First-principles data

Q: What does PBE0-D3(BJ)//ωB97X-D3(BJ) give for the gas-phase dissociative electron attachment e⁻ + Ru(EtCp)(dmpd) → Ru(dmpd)⁻ + EtCp (dmpd: 2,4-dimethylpentadienyl) (remark: not checked against measurements)?
A: The thermodynamic energy threshold E_thr at 0 K is 4.69 eV.

Q: What does ωB97M-V//ωB97X-D3(BJ) give for the gas-phase dissociative electron attachment e⁻ + (CH2SiH3)2 → SiH3CH2CH2⁻ (as loosely held pieces) + SiH3 (parent molecule: 1,4-disilabutane) (remark: not checked against measurements)?
A: The thermodynamic energy threshold E_thr at 0 K is 2.95 eV.

Task: estimate the ωB97M-V//ωB97X-D3(BJ) result for the gas-phase dissociative ionization e⁻ + Mg(NH2)(NEt2) → Mg(NEt2) + NH2⁺ + 2 e⁻ (remark: not checked against measurements).
Answer: thermodynamic energy threshold E_thr at 0 K 14.84 eV

Task: estimate the r²SCAN-D4//ωB97X-D3(BJ) result for dissociative electron attachment to gas-phase BOCl₂ yielding BOCl⁻ + Cl (remark: not checked against measurements).
Answer: thermodynamic energy threshold E_thr at 0 K 1.05 eV

Q: What does r²SCAN-D4//ωB97X-D3(BJ) give for the gas-phase dissociative electron attachment e⁻ + SiPh(OMe) → SiPh⁻ + OCH3 (remark: not checked against measurements)?
A: The thermodynamic energy threshold E_thr at 0 K is 2.97 eV.

Q: What does r²SCAN-D4//ωB97X-D3(BJ) give for the gas-phase ion-pair formation e⁻ + iPrCpH → C5H5⁻ (SMILES [C]1=CC=CC1) + iPr⁺ + e⁻ (parent molecule: 1-isopropylcyclopentadiene) (remark: not checked against measurements)?
A: The thermodynamic energy threshold E_thr at 0 K is 10.42 eV.

Task: estimate the B2GP-PLYP-D3(BJ)//ωB97X-D3(BJ) result for the gas-phase ion-pair formation e⁻ + GaMe(hfac) → Ga(hfac)⁻ + CH3⁺ + e⁻ (hfac: hexafluoroacetylacetonato) (remark: not checked against measurements).
Answer: thermodynamic energy threshold E_thr at 0 K 9.36 eV

Task: estimate the r²SCAN-D4//ωB97X-D3(BJ) result for the gas-phase dissociative electron attachment e⁻ + AlMe(PH3) → Al(PH3)⁻ + CH3 (remark: not checked against measurements).
Answer: thermodynamic energy threshold E_thr at 0 K 1.81 eV

Q: What does B2GP-PLYP-D3(BJ)//ωB97X-D3(BJ) give for the gas-phase ion-pair formation e⁻ + IrMeCl2 → IrCl2⁻ + CH3⁺ + e⁻ (remark: not checked against measurements)?
A: The thermodynamic energy threshold E_thr at 0 K is 9.10 eV.

Q: What does PBE0-D3(BJ)//ωB97X-D3(BJ) give for the gas-phase dissociative ionization e⁻ + RuCpCl(CO) → RuCl(CO) + Cp⁺ + 2 e⁻ (remark: not checked against measurements; a ground state's spin is unsure)?
A: The thermodynamic energy threshold E_thr at 0 K is 12.16 eV.

Task: estimate the ωB97M-V//ωB97X-D3(BJ) result for gas-phase CF₃⁺ formation via e⁻ + SiH(CF₃) → SiH + CF₃⁺ + 2e⁻ (remark: not checked against measurements).
Answer: thermodynamic energy threshold E_thr at 0 K 12.05 eV

Q: What does ωB97M-V//ωB97X-D3(BJ) give for gas-phase OH⁺ formation via e⁻ + Nb(OH)₃ → Nb(OH)₂ + OH⁺ + 2e⁻ (remark: not checked against measurements; a ground state's spin is unsure)?
A: The thermodynamic energy threshold E_thr at 0 K is 17.59 eV.

Q: What does PBE0-D3(BJ)//ωB97X-D3(BJ) give for the reaction GeH₃(SiH₃)(g) + e⁻ → GeH₃(g) + SiH₃⁻(g) (remark: not checked against measurements)?
A: The thermodynamic energy threshold E_thr at 0 K is 1.73 eV.

Task: estimate the CCSD(T)//ωB97X-D3(BJ) result for the gas-phase dissociative ionization e⁻ + RuO2H2 → Ru(O)H2⁺ (rearranged) + O + 2 e⁻ (remark: not checked against measurements; a large triples correction).
Answer: thermodynamic energy threshold E_thr at 0 K 13.79 eV

Q: What does B2GP-PLYP-D3(BJ)//ωB97X-D3(BJ) give for the gas-phase dissociative electron attachment e⁻ + Rh(EtCp)(C2H4) → Rh(C2H4) + EtCp⁻ (remark: not checked against measurements)?
A: The thermodynamic energy threshold E_thr at 0 K is 1.85 eV.

Q: What does CCSD(T)//ωB97X-D3(BJ) give for dissociative electron attachment to gas-phase IrO₂Cl₂ yielding IrOCl₂⁻ + O (remark: not checked against measurements; a large triples correction)?
A: The thermodynamic energy threshold E_thr at 0 K is 0.38 eV.

Q: What does B2GP-PLYP-D3(BJ)//ωB97X-D3(BJ) give for the gas-phase ion-pair formation e⁻ + SiH2(OSiMe3) → SiH(OSiMe3)⁺ + H⁻ + e⁻ (remark: not checked against measurements)?
A: The thermodynamic energy threshold E_thr at 0 K is 9.76 eV.

Q: What does B2GP-PLYP-D3(BJ)//ωB97X-D3(BJ) give for the gas-phase dissociative electron attachment e⁻ + GeH2Me2 → GeHMe2⁻ + H (remark: not checked against measurements)?
A: The thermodynamic energy threshold E_thr at 0 K is 2.35 eV.

Q: What does ωB97M-V//ωB97X-D3(BJ) give for the gas-phase dissociative electron attachment e⁻ + LaEtCl2 → LaCl2 + C2H5⁻ (remark: not checked against measurements)?
A: The thermodynamic energy threshold E_thr at 0 K is 3.05 eV.

Q: What does ωB97M-V//ωB97X-D3(BJ) give for the gas-phase dissociative electron attachment e⁻ + InMe(OH2) → InMe⁻ + H2O (remark: not checked against measurements)?
A: The thermodynamic energy threshold E_thr at 0 K is 0.13 eV.

Q: What does PBE0-D3(BJ)//ωB97X-D3(BJ) give for the gas-phase ion-pair formation e⁻ + InH(NEt2) → InH⁻ + NEt2⁺ (rearranged) + e⁻ (remark: not checked against measurements)?
A: The thermodynamic energy threshold E_thr at 0 K is 5.83 eV.

Q: What does ωB97M-V//ωB97X-D3(BJ) give for the gas-phase DI channel e⁻ + TiHF → 2e⁻ + TiH⁺ + F (remark: not checked against measurements)?
A: The thermodynamic energy threshold E_thr at 0 K is 12.82 eV.

Q: What does B2GP-PLYP-D3(BJ)//ωB97X-D3(BJ) give for the gas-phase electron-impact dissociative ionization HfBr + e⁻ → Br⁺ + Hf + 2e⁻ (remark: not checked against measurements; includes a large, rough spin-orbit shift; spin-contaminated; an atom's spin-orbit lowering may be too small)?
A: The thermodynamic energy threshold E_thr at 0 K is 16.07 eV.

Q: What does r²SCAN-D4//ωB97X-D3(BJ) give for the gas-phase dissociative electron attachment e⁻ + AuMe(NH3) → Au(NH3)⁻ (as loosely held pieces) + CH3 (remark: not checked against measurements)?
A: The thermodynamic energy threshold E_thr at 0 K is 1.37 eV.